Computed values

La5Ga2 (Ibam), (110) surface, 14.0 Å film by r2SCAN+SOC -> mean density of states in a window of roughly ±0.2 eV centred on EF 1.087 states/eV per atom
tetragonal AgZr5(101) surface (P4/mmm), 9.2-Å-thick slab by r²SCAN -> E_vac − EF 3.38 eV
rhombohedral Al3Ga2P5(11-20) surface (R3m), 7.7-Å-thick slab by HSE06 -> calculated electronic band gap 2.03 eV
ScTaRuIr (F-43m), neutral Ta vacancy, 32-atom cell, from the pure elements by LDA (remark: doubtful: it includes the strain energy of another functional's geometry) -> defect formation energy 1.44 eV
tetragonal AlZnCa6(100) surface (I4/mmm), 10.5-Å-thick slab by r²SCAN -> calculated electronic band gap 0.00 eV
orthorhombic Al2Ga5InP2As6 (Fmm2) by PBEsol -> mean atomic volume 22.7 Å³ per atom
tetragonal Al2Nb2Hf (P4/mbm), germanium substituting for aluminum, 1 of 12 replaced by rVV10 -> mean density of states in a window of roughly ±0.4 eV centred on EF 0.618 states/eV per atom
orthorhombic Mn2YPN(100) surface (Cmcm), 5.4-Å-thick slab by HSE06 -> calculated electronic band gap 0.00 eV
trigonal AlCo4W (P-3m1) by r²SCAN -> net magnetic moment μ 1.13 μB/atom
In2AlAs3 (P1), Zn substituting for In (site 1 of 4), 1 in 12 by r²SCAN -> energy of substitution 0.69 eV
cubic Cu2ScMg (Fm-3m) by TM (remark: doubtful: it includes the strain energy of another functional's geometry) -> enthalpy of formation -0.14 eV atom⁻¹
In2S3 (Cmc21), sheet, 1 layer by HSE06+D3 -> mean nearest-neighbour (NN) spacing 2.472 Å, thickness between the outermost atoms 7.124 Å, lattice parameter a 3.924 Å, unit cell dimension b 6.376 Å